## biaxially strained (+3.0%) clean Si(001)-(2×1), neutral S atom on Si's site, surface supercell of 2.51 nm²
HSE06-D3(BJ)//r2SCAN+rVV10 results
remark: r2SCAN+rVV10 missed its lab check; a bare dimer is flat rather than buckled in some state; its electronic state is in doubt; on this stretched face a flat dimer may be lower; the dopant has lost some of that site's bonds; the reference's carrier lies at the surface, so it depends on that one's depth
layer-9-to-top-layer segregation energy, negative values favour segregation: -2.90 eV
E<sub>seg</sub>, 9th → 3rd layer, under a dimer row (negative if favorable): -1.19 eV
segregation energy to the 4th atomic layer from the 9th, between the dimer rows (negative = energetically favored): -0.16 eV
sixth-layer segregation energy, referenced to the ninth layer, negative if favourable: -0.13 eV